Simulation summary

MACE-MPA-0 (machine-learned potential) predicts that orthorhombic CuPtTiW (#47) (remark: doubtful: it relaxed to a cell whose proportions differ from the given one's by over 8%) has a modulus of rigidity (Hill average) of 77.19 GPa, a Hill Young's modulus EH of 208.5 GPa, a Poisson's ratio νH in the Hill approximation of 0.350, a vL (polycrystal) of 4.911 km s⁻¹, a S-wave velocity of the polycrystalline material of 2.357 km s⁻¹ and a θD from the mean sound velocity of 322.4 K.
vdW-DF-cx predicts that Cd4SeO3 (P-43m) has a modulus of rigidity (Hill average) of 9.89 GPa, a Hill Young's modulus EH of 28.71 GPa, a highest Gamma-point phonon wavenumber of the calculated cell of 429.7 cm-1, a mixing energy relative to CdSe and CdO in the F-43m structure of 62.26 meV/atom, a Poisson's ratio νH in the Hill approximation of 0.451 and a vL (polycrystal) of 4.156 km s⁻¹.
PET-OMAD-S (machine-learned potential) predicts that tetragonal Ir2TiZn (#123) has a modulus of rigidity (Hill average) of 70.90 GPa, a Hill Young's modulus EH of 192.8 GPa, an elastic constant C11 of 333.7 GPa, an elastic constant C12 of 141.6 GPa, an elastic constant C13 of 219.3 GPa and an elastic constant C33 of 238.8 GPa.
PBEsol predicts that post-perovskite CaO3Pt has a modulus of rigidity (Hill average) of 75.27 GPa, a Hill Young's modulus EH of 196.2 GPa, a Poisson's ratio νH in the Hill approximation of 0.303, a vL (polycrystal) of 5.667 km s⁻¹ and a S-wave velocity of the polycrystalline material of 3.011 km s⁻¹.
PET-OMat-S (machine-learned potential) predicts that trigonal Ge5Se5SnTe (#156) has a modulus of rigidity (Hill average) of 18.86 GPa, a Hill Young's modulus EH of 47.35 GPa, an elastic constant C11 of 75.11 GPa, an elastic constant C12 of 21.63 GPa, an elastic constant C13 of 23.28 GPa and an elastic constant C33 of 31.02 GPa.
PBEsol predicts that orthorhombic AlN3Sc2 (#47) has a modulus of rigidity (Hill average) of 167.5 GPa, a Hill Young's modulus EH of 401.4 GPa, a Poisson's ratio νH in the Hill approximation of 0.198, a vL (polycrystal) of 10.24 km s⁻¹ and a S-wave velocity of the polycrystalline material of 6.279 km s⁻¹.
SevenNet-0 (machine-learned potential) gives YCd2SbO6 (R3) a modulus of rigidity (Hill average) of 58.44 GPa, a Hill Young's modulus EH of 154.4 GPa, an elastic constant C11 of 244.4 GPa, an elastic constant C12 of 126.9 GPa, an elastic constant C13 of 101.1 GPa and an elastic constant C33 of 177.2 GPa.
SG4 predicts that monoclinic ordered CdSiP0.5Sb0.5As (#5) has a modulus of rigidity (Hill average) of 29.57 GPa, a Hill Young's modulus EH of 77.33 GPa, a highest Gamma-point phonon wavenumber of the calculated cell of 456.5 cm-1, a mixing energy relative to Cd2Si2PAs3 and Cd2Si2PSb3 in the C2 structure of 6.211 meV/atom, a Poisson's ratio νH in the Hill approximation of 0.308 and a vL (polycrystal) of 4.611 km s⁻¹.
PET-OMat-S (machine-learned potential) predicts that Na2TlBiBr6 (R3) has a modulus of rigidity (Hill average) of 5.19 GPa, a Hill Young's modulus EH of 13.92 GPa, an elastic constant C11 of 21.39 GPa, an elastic constant C12 of 11.96 GPa, an elastic constant C13 of 11.09 GPa and an elastic constant C33 of 20.33 GPa.
PET-OMAD-S (machine-learned potential) gives tetragonal Cu2Ge4MoV (#99) a modulus of rigidity (Hill average) of 70.74 GPa, a Hill Young's modulus EH of 183.4 GPa, an elastic constant C11 of 224.3 GPa, an elastic constant C12 of 148.8 GPa, an elastic constant C13 of 98.07 GPa and an elastic constant C33 of 218.5 GPa.
PET-OMAD-S (machine-learned potential) predicts that Nb3Te (Pm-3n) has a modulus of rigidity (Hill average) of 92.83 GPa, a Hill Young's modulus EH of 236.2 GPa, an elastic constant C11 of 318.0 GPa, an elastic constant C12 of 100.1 GPa, an elastic constant C44 of 83.41 GPa and a Poisson's ratio νH in the Hill approximation of 0.272.
rVV10 predicts that triclinic F4N2V (#2) has a modulus of rigidity (Hill average) of 6.76 GPa, a Hill Young's modulus EH of 17.71 GPa, a maximum atom-resolved spin moment of 0.804 μB and a Poisson's ratio νH in the Hill approximation of 0.309.
r2SCAN gives chalcopyrite As2BeSi (#122) a modulus of rigidity (Hill average) of 63.73 GPa, a Hill Young's modulus EH of 152.7 GPa, an elastic constant C11 of 146.8 GPa, an elastic constant C12 of 52.06 GPa and an elastic constant C13 of 52.66 GPa.
PET-OMat-S (machine-learned potential) gives monoclinic O5SrWZn (#15) a modulus of rigidity (Hill average) of 35.41 GPa, a Hill Young's modulus EH of 94.35 GPa, a Poisson's ratio νH in the Hill approximation of 0.332, a vL (polycrystal) of 4.827 km s⁻¹, a S-wave velocity of the polycrystalline material of 2.420 km s⁻¹ and a θD from the mean sound velocity of 332.9 K.
SG4 gives orthorhombic ordered Ga0.2Al0.8N (#44) a modulus of rigidity (Hill average) of 114.7 GPa, a Hill Young's modulus EH of 289.2 GPa, a Poisson's ratio νH in the Hill approximation of 0.261, an estimated Vickers hardness (empirical correlation) of 17.32 GPa and a vL (polycrystal) of 9.550 km s⁻¹.
PET-OMat-S (machine-learned potential) predicts that Ba3Rh6Zn2Cd (C2/m) has a modulus of rigidity (Hill average) of 21.36 GPa, a Hill Young's modulus EH of 57.34 GPa, a highest Gamma-point phonon wavenumber of the calculated cell of 221.5 cm-1, a mixing energy relative to BaRh2Zn and BaRh2Cd in the R-3m structure of 8.794 meV/atom, a Poisson's ratio νH in the Hill approximation of 0.342 and a vL (polycrystal) of 3.569 km s⁻¹.
PET-OMAD-S (machine-learned potential) gives CaIrO3-type GeMgO3 a modulus of rigidity (Hill average) of 73.46 GPa, a Hill Young's modulus EH of 193.3 GPa, a Poisson's ratio νH in the Hill approximation of 0.316, a vL (polycrystal) of 7.206 km s⁻¹, a S-wave velocity of the polycrystalline material of 3.741 km s⁻¹ and a θD from the mean sound velocity of 595.5 K. Experimentally, GeMgO3 (ilmenite structure, R-3) has a longitudinal speed of sound of 7.97 km/s (polycrystal) and a transverse speed of sound of 4.21 km/s (polycrystal).
PBEsol predicts that cubic InO6RuSr2 (#225) (remark: not the ground state) has a modulus of rigidity (Hill average) of 70.31 GPa, a Hill Young's modulus EH of 183.9 GPa, an elastic constant C11 of 302.6 GPa, an elastic constant C12 of 87.98 GPa, an elastic constant C44 of 52.64 GPa and a maximum atom-resolved spin moment of 1.640 μB.
PBEsol predicts that YSnAs2 (P4/mmm) has a modulus of rigidity (Hill average) of 35.37 GPa, a Hill Young's modulus EH of 91.76 GPa, a highest Gamma-point phonon wavenumber of the calculated cell of 206.6 cm-1, a Poisson's ratio νH in the Hill approximation of 0.297, a vL (polycrystal) of 4.456 km s⁻¹ and a S-wave velocity of the polycrystalline material of 2.393 km s⁻¹.
PBEsol gives tetragonal CuMgSe4Zn2 (#121) a modulus of rigidity (Hill average) of 14.36 GPa, a Hill Young's modulus EH of 39.97 GPa, an elastic constant C11 of 69.99 GPa, an elastic constant C12 of 57.35 GPa, an elastic constant C13 of 56.15 GPa and an elastic constant C33 of 77.14 GPa.
PBEsol gives rhombohedral ordered In0.4Ga0.6N (#160) a modulus of rigidity (Hill average) of 73.56 GPa, a Hill Young's modulus EH of 191.3 GPa, an elastic constant C11 of 273.8 GPa, an elastic constant C12 of 102.6 GPa and an elastic constant C13 of 88.04 GPa.
PET-OMAD-S (machine-learned potential) predicts that monoclinic ordered LaInTe0.5Se1.5 (#6) has a modulus of rigidity (Hill average) of 27.61 GPa, a Hill Young's modulus EH of 70.85 GPa, a Poisson's ratio νH in the Hill approximation of 0.283, a vL (polycrystal) of 3.688 km s⁻¹, a S-wave velocity of the polycrystalline material of 2.029 km s⁻¹ and a θD from the mean sound velocity of 224.4 K.
MACE-MPA-0 (machine-learned potential) predicts that hexagonal Al3Ca3IrSi2 (#189) has a modulus of rigidity (Hill average) of 51.04 GPa, a Hill Young's modulus EH of 126.1 GPa, an elastic constant C11 of 123.0 GPa, an elastic constant C12 of 41.24 GPa, an elastic constant C13 of 59.16 GPa and an elastic constant C33 of 160.6 GPa.
PET-OMAD-S (machine-learned potential) predicts that orthorhombic Si3Zr2 (#43) has a modulus of rigidity (Hill average) of 66.97 GPa, a Hill Young's modulus EH of 171.6 GPa, a Poisson's ratio νH in the Hill approximation of 0.281, a vL (polycrystal) of 6.338 km s⁻¹, a S-wave velocity of the polycrystalline material of 3.499 km s⁻¹ and a θD from the mean sound velocity of 458.8 K.
MACE-MPA-0 (machine-learned potential) predicts that tetragonal ordered Mg0.2Cd0.4Hg0.4Se (#119) has a modulus of rigidity (Hill average) of 13.57 GPa, a Hill Young's modulus EH of 36.50 GPa, an elastic constant C11 of 62.10 GPa, an elastic constant C12 of 21.35 GPa, an elastic constant C13 of 34.22 GPa and an elastic constant C33 of 48.01 GPa.
PBEsol gives In3GaAsSb3 (Pm) a modulus of rigidity (Hill average) of 22.80 GPa, a Hill Young's modulus EH of 58.86 GPa, a Poisson's ratio νH in the Hill approximation of 0.290, an estimated Vickers hardness (empirical correlation) of 3.443 GPa, a vL (polycrystal) of 3.701 km s⁻¹ and a S-wave velocity of the polycrystalline material of 2.011 km s⁻¹.
PET-OMat-S+D3(BJ) (machine-learned potential) predicts that orthorhombic Hg6S5Se (#21) has a modulus of rigidity (Hill average) of 16.14 GPa, a Hill Young's modulus EH of 44.03 GPa, a Poisson's ratio νH in the Hill approximation of 0.364, a vL (polycrystal) of 3.163 km s⁻¹, a S-wave velocity of the polycrystalline material of 1.464 km s⁻¹ and a θD from the mean sound velocity of 164.7 K.
PET-OMat-S (machine-learned potential) predicts that Mg2NiAu3 (R-3m) has a modulus of rigidity (Hill average) of 36.59 GPa, a Hill Young's modulus EH of 98.51 GPa, an elastic constant C11 of 164.8 GPa, an elastic constant C12 of 92.11 GPa, an elastic constant C13 of 70.48 GPa and an elastic constant C33 of 166.3 GPa.
PET-OMat-S (machine-learned potential) predicts that orthorhombic ordered Ta0.5Nb0.5As0.25P0.75 (#25) has a modulus of rigidity (Hill average) of 104.6 GPa, a Hill Young's modulus EH of 264.6 GPa, a Poisson's ratio νH in the Hill approximation of 0.265, a vL (polycrystal) of 6.021 km s⁻¹, a S-wave velocity of the polycrystalline material of 3.404 km s⁻¹ and a θD from the mean sound velocity of 443.1 K.
HSE06 predicts that tetragonal GeRu2SiY (#107) has a modulus of rigidity (Hill average) of 83.32 GPa, a Hill Young's modulus EH of 212.1 GPa, an elastic constant C11 of 285.5 GPa, an elastic constant C12 of 111.9 GPa, an elastic constant C13 of 95.24 GPa and an elastic constant C33 of 234.5 GPa.
vdW-DF predicts that cubic AuInLiY (#216) has a modulus of rigidity (Hill average) of 33.90 GPa, a Hill Young's modulus EH of 88.21 GPa, an elastic constant C11 of 99.07 GPa, an elastic constant C12 of 61.28 GPa, an elastic constant C44 of 50.12 GPa and a Poisson's ratio νH in the Hill approximation of 0.301.
PET-OMAD-S (machine-learned potential) gives W4SiGe7 (Imm2) a modulus of rigidity (Hill average) of 142.1 GPa, a Hill Young's modulus EH of 341.2 GPa, a highest Gamma-point phonon wavenumber of the calculated cell of 341.4 cm-1, a mixing energy relative to WSi2 and WGe2 in the I4/mmm structure of 7.986 meV/atom, a Poisson's ratio νH in the Hill approximation of 0.201 and a vL (polycrystal) of 5.633 km s⁻¹.